Calculations on an O atom (bonded to 1 Ga and 2 Zn; to 1 In, 1 Ga and 1 Zn without the defect; 2.35 Å from the defect) at an O vacancy (charge +2; the missing O was bonded to 2 In and 2 Zn; nearest metals Zn at 1.9 Å, Zn at 2.3 Å, In at 2.3 Å, In at 3.0 Å and Zn at 3.3 Å) in amorphous InGaZnO4 of low density (4.75 g/cm³) with LAK on r²SCAN geometries (remark: such values missed their lab check; a learned potential made the glass; the structure isn't a minimum in HSE06; includes a lasting rearrangement of the glass) yield a C_Q(¹⁷O) of 3.25 MHz.
With r²SCAN+rVV10, we obtain for the band of the bend of OH bonded to Si (mixed with the Si-O stretch of OH bonded to Si; the 3rd highest in wavenumber of 3 such; 2 modes per cell) at the reacting site after the step O-H* + SiMe3Cl → O-SiMe3* + HCl on a-SiO2 surface at a coverage of 4.1 OH/nm² (1.5 nm² per periodic cell) (remark: one small patch, and a learned potential made the glass; the product may have lower forms) a share of the assigned vibration in the band of 39 %.
Calculations on diffusion of the As interstitial or interstitialcy along the Σ7 (321)[-111] symmetric tilt grain boundary in diamond-cubic Si (in the 0 charge state) with DD-PBE0 (remark: not checked against measurements) yield a ΔE_seg (reference: same defect in bulk Si, < 0 favors segregation) of -3.20 eV.
Calculations on the solute Mo on the (0001) surface of Ru (P63/mmc) (unreconstructed, with the B step (close-packed, with a triangular microfacet), on the vicinal (01-19) surface with terraces 10.5 Å wide on average, between A and B steps in turn, one Mo per 8.1 Å of step, with Mo in place of a top-layer Ru atom at the step's foot) with GGA-PBEsol (remark: converged only to about 0.04 eV) yield a change in work function (Φ − Φ_clean) of -0.01 eV.
With r²SCAN+rVV10, we obtain for a free-standing (010) film of 6 cation layers cut from monoclinic (P21/c) HfO2 (at -1.5% biaxial strain, bare) (remark: not checked against measurements; the k-mesh can miss a band edge) an energy from the valence band maximum to the vacuum level (average of both surfaces) of 8.47 eV, a χ (mean of both faces) of 4.06 eV and a calculated energy band gap (counting any surface states) of 4.41 eV.
With rev-vdW-DF2, we obtain for MoF5* on F-precovered Mo(110), 7.1 F nm⁻² (slab cell with a surface area of 1.12 nm²) (remark: this method missed its lab check on clean surfaces; the layer rearranges into a higher form than its reference, and a lower one may exist; it may split as it lands) an energy of adsorption (negative = exothermic) of -3.32 eV.
Calculations on V replacing W in isolated single-layer 2H-WTe2 with rev-vdW-DF2 (remark: depends on the cell's size; such values missed their lab check) yield a (+/0) CTL above the VBM of -0.21 eV, a (+/0) CTL below the CBM of 1.31 eV and a CTL (+1/0) w.r.t. vacuum of -5.11 eV.